Q: What does r²SCAN give for tetragonal VNi6Cd in P4/mmm?
A: The formation energy from the elements is -0.07 eV atom⁻¹.